First-principles data

GW (G₀W₀@r2SCAN) run on AuBO2 (Cc), with the lattice vectors of AgBO2 finished: calculated smallest direct gap = 2.113 eV
HSE06+BSE run on Cs2RbTlCl4 (I4/mmm) finished: binding energy of the lowest direct exciton = 1.243 eV, energy of the lowest bright exciton = 3.737 eV, refractive index at 589 nm with excitons = 1.871
r2SCAN+SOC run on LuMoO4Br (P-1), -0.8% uniaxial strain along [001] finished: calculated band gap = 2.30 eV
PBEsol run on ScLaNi4 (F-43m) (remark: without LO-TO splitting) finished: top optical phonon = 282 cm-1
PBEsol run on SrSn4Se5 (Immm), -1% [010] uniaxial strain finished: volume = 27.0 Å³/atom
PBEsol run on Rb5CuSb2 (R-3m) finished: energy of formation = -0.32 eV/atom
LDA run on Mn2OSe (I-42d), with the lattice vectors of Cd2OSe finished: largest spin moment on one atom = 4.382 μB
PET-OMat-S (machine-learned potential) run on K3RbAg2Bi2 (Pm) finished: volume = 38.5 Å³/atom
M08-SO run on Ag2ZrCl6 (R-3), +1% equibiaxial strain in (0001) finished: calculated band gap = 6.96 eV
HSE06 run on Li2AlBS4 (I-4) finished: lattice constant a = 5.458 Å, lattice constant c = 9.273 Å, density = 2.163 g/cm³, mean distance to the nearest neighbour = 2.102 Å
r2SCAN+D3(BJ) run on Ba2OsO6 (P-3m1) (remark: without LO-TO splitting) finished: top optical phonon = 812 cm-1
PBEsol run on RbK2P (Fm-3m) finished: energy of formation = -0.17 eV/atom